{"formula": "bare RuAl (110) substrate", "case": "C atom (in C8H12Pt; bonded to 3 C) of reacted Pt(MeCp)Me3 (split into C8H12Pt (on Al and Ru), CH3 (on Al and Ru) and H (on Ru)), adsorption density 1.00 nm⁻²", "xc": "r²SCAN ΔSCF on r²SCAN+rVV10 geometries", "remark": "not checked against measurements; other products may be lower", "core-level C 1s binding-energy shift (relative to C bonded to 3 C and Pt in gaseous Pt(MeCp)Me3, after adding the adsorbate-free surface's work function) [eV]": -1.87, "initial-state part of the C 1s shift (relative to C bonded to 3 C and Pt in gaseous Pt(MeCp)Me3, after adding the adsorbate-free surface's work function) [eV]": 0.35, "final-state (screening) part of the C 1s shift (relative to C bonded to 3 C and Pt in gaseous Pt(MeCp)Me3, after adding the adsorbate-free surface's work function) [eV]": -2.22}
{"formula": "amorphous indium-gallium oxide (2:1 In:Ga)", "case": "O atom (bonded to 3 In and 1 Ga; 3.16 Å from the defect) at interstitial H (charge -1; as H on metal; nearest metals In at 1.9 Å, Ga at 2.4 Å, In at 2.6 Å, Ga at 2.9 Å and In at 3.0 Å)", "xc": "DFT-r2SCAN", "remark": "such values missed their lab check; a learned potential made the glass; usually not the lowest form at this charge", "nuclear quadrupole coupling constant C_Q of ¹⁷O [MHz]": -3.84, "EFG asymmetry parameter η": 0.80}
{"formula": "hydroxylated wurtzite ZnO(0001), with 5.6 bridging OH per nm²", "case": "reaction O-ZnEt* + N2O → O-Zn(OEt)* + N2 (oxidant's insertion; following O-H* + ZnEt2 → O-ZnEt* + C2H6; the grafted Zn is bonded to one O and one OH of the surface), 1.08 nm² cell", "xc": "transition-state theory on rev-vdW-DF2//r²SCAN+rVV10", "remark": "not checked against measurements; a structure isn't fully relaxed; the polar slab has an unscreened field", "base-10 logarithm of the rate constant (s⁻¹) at 300 °C, with the adsorbed state as the initial state": 0.6, "base-10 logarithm of the rate constant (s⁻¹) at 400 °C, with the adsorbed state as the initial state": 2.4}
{"formula": "Pt single atom + V_Te(top) + V_Te(bottom), same column, in free-standing 1H-MoTe₂ monolayer", "case": "adsorption configuration, supercell of 61 atoms excluding the adatom", "xc": "HSE06+rVV10 on r²SCAN+rVV10 geometries", "HOMO level, with the atom-side vacuum level as zero [eV]": -5.26, "LUMO energy relative to the vacuum level on the atom's side [eV]": -3.81}
{"formula": "a free-standing (011) film of 8 cation layers cut from polar orthorhombic (Pca21) ZrO2", "case": "polar axis c, at -1.5% biaxial strain, with 1 × (OH⁻ added on the positive face and H⁺ added on the negative face) per 37 Å² cell", "xc": "r²SCAN+rVV10", "remark": "not checked against measurements", "surface formation energy (mean of both faces, relative to the equally strained crystal and free H2O at 0 K) [J/m²]": 1.32, "energy relative to the bulk monoclinic (P21/c) phase without strain and free H2O at 0 K [meV per cation]": 432.0, "energy of the corresponding bulk at the same strain with respect to unstrained monoclinic (P21/c) bulk [meV per cation]": 52.6}
{"formula": "methylated a-SiO₂ slab modeling SiOCH, bearing 2.8 Si-CH₃ groups and 1.4 OH groups per nm²", "case": "AsH3 adsorbed, slab cell with a surface area of 1.45 nm²", "xc": "transition-state theory on ωB97M-V//r²SCAN+rVV10", "remark": "not checked against measurements; one patch of a glass that a learned potential made; the slab may have a lower form", "Arrhenius activation energy of molecular desorption at 250 °C [eV]": 0.28, "log10 of the rate constant for non-dissociative desorption in s⁻¹ at 150 °C": 11.0, "log10 of the rate constant for non-dissociative desorption in s⁻¹ at 250 °C": 11.7, "log10 of the rate constant for non-dissociative desorption in s⁻¹ at 350 °C": 12.1, "log10 of the rate constant for non-dissociative desorption in s⁻¹ at 450 °C": 12.4}
{"formula": "Al(CH₃CH(CH₂)CH₃)3Cl adsorbed on the Al-terminated Al₃Ta(110) surface", "xc": "rev-vdW-DF2", "remark": "this method missed its lab check", "E_f (vs. Al(s), CH₄(g), HCl(g), H₂(g)) [eV]": 4.83}
{"formula": "amorphous Al2O3 with 7.2 OH per nm²", "case": "reaction O-H* + Si3H8 → O-SiH2(SiH3)* + SiH4, 1.11 nm² cell", "xc": "ωB97M-V//r²SCAN+rVV10", "remark": "r2SCAN+rVV10 missed its lab check on barriers; a higher saddle may lie on the way; one patch of a glass that a learned potential made; other bonds change too; the slab has a lower form", "E_TS relative to the separated reactants [eV]": 0.20}
{"formula": "tungsten mononitride", "sg": "Pm3̄m", "case": "F trapped at a vacancy of W", "xc": "r²SCAN+rVV10 on rescaled r²SCAN geometries", "remark": "not checked against measurements; the lowest interstitial has a host atom off its site, which may take a high barrier to reach; in the undisturbed crystal it would dissolve less, bind to vacancies much more strongly and perhaps move faster", "common logarithm of the vacancy content per matrix atom that puts half of the F in F–vacancy complexes at 100 °C": -46.0, "common logarithm of the vacancy content per matrix atom that puts half of the F in F–vacancy complexes at 400 °C": -25.8, "common logarithm of the vacancy content per matrix atom that puts half of the F in F–vacancy complexes at 800 °C": -16.4}
{"formula": "4H-SiC", "sg": "P63mc", "case": "V on C's site, 4H polytype, quasi-cubic (k) C site, charge +3, V relaxed off the site, like an interstitial beside a vacancy, no free-carrier scattering, averaged over directions", "xc": "PBEsol (partly with r²SCAN force constants) + T-matrix and Boltzmann transport", "remark": "the same calculation in r2SCAN missed its lab check on dopants that give free carriers; the defect's scattering is probably a little low; rough, as it's largely extrapolated to long waves; from a small supercell, whose images affect the defect strongly", "phonon thermal conductivity at 300 K and a defect density of 1 × 10²¹ cm⁻³ [W m-1 K-1]": 49.9}
{"formula": "SiCl* ⟶ Cl* + Si* dissociation on the Si-terminated (111) facet of CoSi₂", "xc": "rev-vdW-DF2", "d_TS(Si-Cl), breaking bond [Å]": 3.12, "imaginary frequency of the transition state (magnitude, rigid slab) [cm-1]": 93, "net Bader charge of the adsorbate at the transition state [e]": -0.42, "E_ZPE(TS) − E_ZPE(IS) [eV]": -0.03}
{"formula": "MnP-type PtSi(010)/7.5 F atoms per nm²/MnP-type PtSi(010) junction", "case": "lower layer first, close-packed rows parallel", "xc": "DFT-PBEsol", "remark": "the same calculation in r2SCAN missed its lab check; an idealized interface; the parted faces rebuild", "W_sep at the weakest cut [J/m²]": 0.80}
{"formula": "added Ga atom in a-SiO₂", "case": "charge +1 e, most stable site in each amorphous cell, cell-averaged", "xc": "DFT-r2SCAN", "remark": "this method missed its lab check; a learned potential made the glass", "NN distance around Ga [Å]": 2.44}
{"formula": "dissociative electron capture by RhF₂(NH₂) in the gas phase giving RhF₂ + NH₂⁻", "xc": "ωB97M-V//ωB97X-D3(BJ)", "remark": "not checked against measurements; a ground state's spin is unsure", "thermochemical threshold at 0 K [eV]": 1.12}
{"formula": "amorphous indium-gallium oxide (1:2 In:Ga)", "case": "O atom (neighbours In at 2.15 Å (which has 6 O), In at 2.17 Å (6 O), In at 2.18 Å (5 O); 3.96 Å from the defect) at an O vacancy holding one H (charge 0; as H on metal; the missing O was bonded to 2 In and 1 Ga; nearest metals Ga at 1.6 Å, In at 2.2 Å, In at 2.7 Å, Ga at 3.1 Å and Ga at 3.4 Å)", "xc": "LAK on r²SCAN geometries", "remark": "not checked against measurements; a learned potential made the glass; this form is never the stable one in HSE06", "A_iso(¹⁷O) [MHz]": -111, "smallest-magnitude principal value of the ¹⁷O hyperfine tensor [MHz]": -100, "principal ¹⁷O hyperfine coupling constant of intermediate magnitude [MHz]": -101, "largest-magnitude principal value of the ¹⁷O hyperfine tensor [MHz]": -134}
{"formula": "the reaction Ti(Cp)* → Ti(cyclo[CCHCHCHCH])* + H* on Si-terminated C54-TiSi2(111)", "xc": "optB88-vdW//rev-vdW-DF2", "remark": "the same calculation in rev-vdW-DF2 missed its lab check; the barrier may be too low, as DFT didn't follow the whole path", "E_a from the adsorbed reactant [eV]": 1.94}